Calculated properties

crystal, symmetry, case, functional, remark, result
the gas-phase dissociation AlH(SH)⁻ → Al(SH)⁻ + H, -, -, ωB97M-V//ωB97X-D3(BJ), not checked against measurements, dissociation energy (T = 0 K) 3.05 eV
W(110) (clean surface), -, "bis(tert-butylimido)bis(dimethylamido)molybdenum adsorbed on a full inhibitor layer of aniline (bound by aniline → C6H6N* + ½ H2; 2.0 per nm²), less one molecule per cell,, 1.48 nm² periodic slab, gas held at 10 Pa", transition-state theory on rev-vdW-DF2//r2SCAN+rVV10, not checked against measurements; with estimated vibrations, "log10 of the equilibrium fractional coverage by the intact molecule at 250 °C, ignoring reactions 0.0"
NHCHCHNH adsorbed on NiAl(110) exposing both Al and Ni atoms, -, -, RPBE//rev-vdW-DF2, the same calculation in rev-vdW-DF2 missed its lab check on binding energies, harmonic Gibbs free energy of adsorption at 10 Pa and 200 °C 0.66 eV; harmonic Gibbs free energy of adsorption at 10 Pa and 300 °C 0.96 eV; harmonic Gibbs free energy of adsorption at 10 Pa and 400 °C 1.26 eV
ZrPtAl, P6̄2c, r2SCAN lattice parameters and atomic positions, PBEsol + Boltzmann transport with a constant relaxation time, the same calculation in r2SCAN missed its lab check on Hall coefficients for a constant mean free path; so anisotropic that a polycrystal's value can lie far from the mean, "ordinary Hall coefficient for B ∥ a and ωcτ ≪ 1 at 295 K (RH < 0 for electrons) 0.055 ×10⁻¹⁰ m³/C; weak-field ordinary Hall constant at 295 K for a c-axis field (positive if hole-like) 11.5 ×10⁻¹⁰ m³/C; 295 K ordinary Hall coeff. (low field, avg. over directions, − for electrons, + for holes) 3.88 ×10⁻¹⁰ m³/C"
free pair of neutral manganese and osmium atoms, -, "lowest electronic state found, relative to the separated-atom limit", scalar-relativistic MP2, "not checked against measurements; lacks spin-orbit coupling, which matters here", interatomic potential energy U(r) at r = 1 Å 131.7 eV; interatomic potential energy U(r) at r = 1.1 Å 76.54 eV; interatomic potential energy U(r) at r = 1.2 Å 43.13 eV; interatomic potential energy U(r) at r = 1.8 Å 2.664 eV; interatomic potential energy U(r) at r = 2 Å 1.012 eV
"Si₃N₄ (amorphous, 4.3 F and 4.3 NH per nm² of surface)", -, "inhibitor layer of (dimethylamino)trimethylsilane (bound by SiMe3(NMe2) → SiC3H9* + C2H6N*, opening a bond of the surface), surface cell area 1.16 nm²", rev-vdW-DF2//r2SCAN+rVV10, r2SCAN+rVV10 missed its lab check on layers' densities and losses; another form might fill its gaps; one patch of a glass that a learned potential made; the slab has a lower form; this layer may not form, "differential adsorption reaction energy per molecule, 0 → 0.9 molecules/nm² (negative = exothermic) -0.73 eV; differential adsorption reaction energy per molecule, 0.9 → 1.7 molecules/nm² (negative = exothermic) 1.30 eV"
"p(2×1)-O/Mo(110) (0.5 ML, threefold hollow)", -, "surface Mo atom (bonded to O and 10 Mo, and to Cl of the adsorbate; 1.1 Å below the adsorbate-free surface's top heavy atom; one of 5 alike) beside reacted MoCl5 (split into Cl4Mo (on Mo and O) and Cl (on Mo)), adsorption density 0.89 nm⁻²", r2SCAN+rVV10, other products may be lower, d(Mo–O) 2.11 angstrom; shortest Mo–Mo bond length 2.59 angstrom; longest Mo–Mo bond 3.22 angstrom; Mo–Cl bond length to the adsorbate 2.67 angstrom
antiparallel HfSe₂/ZrSe₂ heterobilayer with AbC BaC stacking (HfSe₂ on top), -, "stacking listed bottom to top, anions in uppercase, layers strained to a common in-plane lattice constant", optB86b-vdW, not checked against measurements; sensitive to the choice of valence shells, energy referenced to the AbC AcB stacking order 2.71 meV per unit cell; interlayer spacing d (between the facing atomic planes) 3.102 angstrom
elementary step BH₂N(C(CH₃)(NCH₃))(CH₃)* → BH₂* + Me-amd* on the (0001) surface of ruthenium, -, "Me-amd: N,N'-dimethylacetamidinate", harmonic transition-state theory on optB88-vdW//rev-vdW-DF2, the same calculation in rev-vdW-DF2 missed its lab check on barriers, "log10(kf/s⁻¹) at 200 °C 5.1; log10(kf/s⁻¹) at 300 °C 6.7; log10(kf/s⁻¹) at 400 °C 7.8; log₁₀(k_−1/s⁻¹), reverse step, per site with θ = 1 for each reacting adsorbate, T = 300 °C 9.6; log10 of the reaction probability per incident gas molecule at 300 °C 0.0"
trimethyl(pyrrolidino)silane adsorbed on bare monoclinic WO3(001), -, "adsorbed as the whole molecule, 0.92 per square nanometre", rev-vdW-DF2//r2SCAN+rVV10, "not checked against measurements; the gap nearly closes, so it's sensitive to the cell and method; at best metastable, as a reacted form is lower in r2SCAN+rVV10", "adsorption energy, defined as E(adsorbate/surface) − E(surface) − E(free adsorbate) -1.13 eV"
amorphous In-Ga-Zn oxide (In:Ga:Zn = 1:2:1), -, "H atom (of a hydroxyl; nearest O at 0.978 and 2.04 Å; its O has Ga at 2.07 Å (which has 5 O), In at 2.23 Å (6 O), In at 2.25 Å (5 O)) at interstitial H (charge +1; as a hydroxyl; nearest metals Ga at 2.5 Å, In at 2.7 Å, Zn at 2.7 Å, In at 2.9 Å and Ga at 2.9 Å)", HSE06 on r2SCAN geometries, "such values missed their lab check, which had only other elements; a learned potential made the glass", ²H quadrupole coupling C_Q (eQV_zz/h) 0.258 MHz; electric field gradient asymmetry parameter 0.05
oxygen interstitial defect in amorphous In-Ga-Zn oxide of metal composition In:Ga:Zn = 2:1:3, -, "at a site where it rests at charge 0 as a peroxide ion, with O bonded to Zn at 1.99 Å, Zn at 2.01 Å, Zn at 2.41 Å, and O bonded to Zn at 2.05 Å, Zn at 2.18 Å, In at 2.27 Å, Fermi level at the conduction band minimum, against ½O2", DFT (r2SCAN), "a learned potential made the glass; not checked against measurements, and a related check on crystals missed; a single hole may be bound too weakly; one site in one model", E^f (q = -1) 0.36 eV
silicon carbide, F4̄3m, "C primary knock-on atom (PKA), struck atom bonded to 4 Si, 24.8 eV transferred, single event, 184 atoms per cell, 0 K, initial momentum ~3° off [110] and 33° off the direction to a bonded atom, C lying 3.1 Å downrange at a lateral offset of 0.2 Å", RPBE on r2SCAN geometries, not checked against measurements, total formation energy of the relaxed residual defects 7.03 eV
polar orthorhombic (Pca21) Hf₀.₅Zr₀.₅O₂ with Sc on 12.5% of the cation sites and compensating vacancies on 3.12% of the O sites, -, "(111) layer strained biaxially by 0%, random alloy modelled by a single Hf₁₄Zr₁₄Sc₄O₆₂ SQS, no domain walls, long axis as 1 and polarization direction as 3, fluorite taken as the nonpolar reference", r2SCAN+rVV10, -, clamped-ion elastic stiffness C33 443 GPa
Hf₀.₅Zr₀.₅O₂-on-SiO₂ dielectric stack on the (001) surface of silicon, -, mean line of the regular O atoms inside the amorphous SiO2 on the channel's lower face in a stack, HSE06 ΔSCF, one small model of the interface; includes this model's interface dipole, shift in oxygen 1s binding energy from the average for atoms inside the amorphous SiO₂ layer atop the channel 0.00 eV
Al-O bond scission in Al(OH)₂(H₂O)-OSi(OH)₃ (Al silicate cluster model) by H₂O₂ in water without O-O bond cleavage, -, "3 extra explicit H2O, [etchant] = 1 M, incoming ligand coordinates to the metal first", ωB97M-V/SMD//B3LYP-D4, "this method missed its lab check; the metal has fewer neighbors than in many solids, so may react far more easily than its film; the metal may hold too few waters; ωB97M-V's barriers on metals are below measured ones; forms with a further bridge, which can be much lower, were left out", "gas-phase electronic energy component of the Gibbs free energy of activation at 25 °C 59.7 kJ/mol; implicit-solvent correction to the activation free energy at 25 °C -7.9 kJ/mol; zero-point energy contribution to the Gibbs free energy of activation at 25 °C 1.8 kJ/mol; thermal enthalpy term ΔH‡_therm of the Gibbs energy of activation at 25 °C -3.1 kJ/mol; entropic component of the activation free energy (−TΔS, 25 °C) 6.9 kJ/mol"
L10 PdCd, -, -, r2SCAN + SOC, not checked against measurements, "ballistic conductance per unit area across the (001) plane 0.812 ×10¹⁵ S/m²; ballistic conductance per unit area across the (100) plane 0.602 ×10¹⁵ S/m²; ballistic conductance per unit area across the (110) plane 0.514 ×10¹⁵ S/m²; ballistic conductance per unit area across the (101) plane 0.631 ×10¹⁵ S/m²; ballistic conductance per unit area across the (111) plane 0.609 ×10¹⁵ S/m²; mean ballistic G/A, averaged over all planes 0.631 ×10¹⁵ S/m²"
polar orthorhombic (Pca21) Hf₀.₅Zr₀.₅O₂ with Ga on 12.5% of the cation sites and compensating vacancies on 3.12% of the O sites, -, "fully relaxed, one Hf₁₄Zr₁₄Ga₄O₆₂ SQS, uniform shift-across (SA) switching path through Pbcm, O passing through the cation planes", r2SCAN+rVV10, includes an atom's hop to another site, cell volume per cation at the saddle point 32.49 Å^3; calculated VBM–CBM gap (at the transition state) 3.97 eV
dissociation of adsorbed SiHF₃ into adsorbed SiHF₂ and F on Ni/Si-terminated NiSi(010) (b < a < c setting), -, -, optB88-vdW//rev-vdW-DF2, not checked against measurements, ΔEr (each adsorbed species calculated separately) -0.55 eV
otherwise clean Si(001)-2×1, -, "reaction SiH2CH3* → SiH2* + CH3* (decomposition of an adsorbed fragment; the group's CH3 moves to a surface Si atom that is bonded to its site, and its Si atom bonds to a surface Si atom that is bonded to its site) at neighbouring atoms of two dimers in one row (Si-SiH2CH3 and Si-H), 2.36 nm² cell", HSE06-D3(BJ)//r2SCAN+rVV10, r2SCAN+rVV10 missed its lab check on barriers; a bare dimer is flat rather than buckled in some state, activation energy 1.13 eV; reverse barrier 1.33 eV
a-GaZnO (Ga:Zn = 5:1), -, "Ga atom (bonded to 4 O; 3.71 Å from the defect) at an O vacancy holding one H (charge -1; as H on metal; the missing O was bonded to 3 Ga; nearest metals Ga at 1.3 Å, Ga at 2.0 Å, Ga at 2.4 Å, Ga at 3.0 Å and Ga at 3.5 Å)", HSE06 on r2SCAN geometries, "such values missed their lab check; a learned potential made the glass; metals trap two of the electrons, and in HSE06 such forms are almost never as stable as charge +1", ⁷¹Ga C_Q 27.4 MHz
rutile tin dioxide, -, "vacant tin site (VSn), charge -3, spin 1/2, about C1 symmetry, nucleus: Sn with 6 O at 1.94 to 2.10 Å, 4.74 Å from the atom with the most spin", PBEsol on HSE06 geometries, -, net spin within the atom's Voronoi cell 0.000 electrons
cleavage of adsorbed CH₃CH₂CH₂C into adsorbed CH₃CH₂CHC and one H adatom on the Si-terminated (021) face of TiSi₂ in the C49 structure (lattice constants ordered a < c < b), -, -, RPBE//rev-vdW-DF2, -, activation barrier relative to the adsorbed reactant 1.26 eV
polar orthorhombic (Pca21) Hf₀.₅Zr₀.₅O₂ with Gd on 6.25% of the cation sites and compensating vacancies on 1.56% of the O sites, -, "(111) layer, 0% biaxial strain, one quasi-random Hf₁₅Zr₁₅Gd₂O₆₃ structure, lowest polarization-inversion path found with no constraint on the path, 32 formula units", DFT (r2SCAN), not checked against measurements, energy barrier for polarization reversal 39.9 meV per formula unit
corundum (alumina), -, "indium-for-aluminum substitution (InAl), charge -1, spin 1/2, about C3 symmetry, nucleus: Al with 6 O at 1.85 to 1.99 Å, 4.84 Å from the atom with the most spin, mean of 3 alike", r2SCAN on HSE06 geometries, this charge is never the stable one; the isotropic part lacks core polarization, isotropic component of the aluminum-27 hyperfine interaction 13.2 MHz; ²⁷Al anisotropic hyperfine constant b (A∥ = a + 2b) 0.34 MHz
"intermediate in the aqueous oxidation of the Si-Si bond of SiF-Si at a corner of a ten-atom cage cut from silicon and capped with H, as on a (111) face (a cluster model of silicon) by peracetic acid", -, "3 further explicit waters, etchant at 1 mol/L, multistep oxidation; at this point: adduct", B3LYP-D4/C-PCM, -, length of the Si–Si bond to the leaving group 2.435 angstrom; new Si–O bond length 2.041 angstrom; angle between the newly formed bond and the leaving-group bond 168 deg
pseudomorphic Zn on bare TiN(100), -, -, DFT (PBEsol), the same calculation in r2SCAN+rVV10 missed its lab check on wetting, "differential formation energy per atom of monolayer 1, unstrained bulk metal reference (wetting if negative) 0.54 eV; layer 2 addition energy per atom, relative to the equilibrium bulk metal 0.06 eV; layer 3 addition energy per atom, relative to the equilibrium bulk metal 0.05 eV; Δγ = (EML/sub − E_sub − N E_bulk)/A 0.96 J m⁻²; first-layer binding energy per atom with respect to isolated gas-phase atoms (positive if bound) 1.05 eV"
wurtzite BeO, P63mc, "C migration by the interstitial mechanism, path: the lowest for long-range travel, charge -2", DFT (r2SCAN), a rival form or path lies close; not checked against measurements, "pressure derivative of the migration barrier, dE_m/dP 0.9 Å^3; dE_m/dε for in-plane biaxial strain, (001) plane (ε > 0 in tension) 30 meV/%; smallest signed change in migration barrier per unit tensile strain over all orientations, uniaxial stress along [100] -73 meV/%; largest (most positive) strain coefficient of the migration energy among orientations, under uniaxial tension along [100] 137 meV/%"
aqueous-phase scission of the silicon–oxygen bond in Si(OH)₃-OSi(OH)₃ (a molecular model for SiO₂) by the OH⁻ ion, -, "3 additional explicit water molecules, 1 M etchant, associative mechanism", ωB97M-V/SMD//B3LYP-D4, this method missed its lab check, "complexation free energy at 25 °C (reactant complex minus separated reactants) -27.9 kJ/mol; G(TS1) − G(separated reactants) for Si–O bond formation with H transfer at 25 °C 15.6 kJ/mol; G(adduct intermediate) − G(separated reactants) at 25 °C -3.6 kJ/mol; G(TS2) − G(separated reactants) for the Si–O bond-breaking step at 25 °C 14.5 kJ/mol; relative Gibbs energy of the post-reaction complex (25 °C, separated reactants as zero) -17.5 kJ/mol"
gas-phase reaction Rh(acac)(cod) → Rh(acac) + cod, -, "acac: acetylacetonato, cod: 1,5-cyclooctadiene", a collision-limit estimate on ωB97M(2)//PBE0-D3(BJ), not checked against measurements; a ground state's spin is unsure, log₁₀ of the upper-bound high-pressure-limit rate coefficient in s⁻¹ at 200 °C -23.4; log₁₀ of the upper-bound high-pressure-limit rate coefficient in s⁻¹ at 300 °C -15.7; log₁₀ of the upper-bound high-pressure-limit rate coefficient in s⁻¹ at 400 °C -10.3
dissociation of adsorbed (CH₃)₃CNH into (CH₃)₃CN* and H* on Si-terminated t-WSi₂(112) (tetragonal), -, -, RPBE//rev-vdW-DF2, -, activation barrier relative to the adsorbed reactant 1.93 eV
dissociative electron attachment to gas-phase RuI(CO)₄ yielding I⁻ and Ru(CO)₄, -, -, r2SCAN-D4//ωB97X-D3(BJ), not checked against measurements, minimum energy thermochemically required for the reaction at 0 K -1.02 eV